Computed values

Crystal	Symmetry	Theory	Calculated band-gap energy [eV]
Ag2Te2Se	C2/m	r²SCAN	0.00
Cs2HfF4I2	I4/mmm, no. 139	DD-RSH-CAM	7.57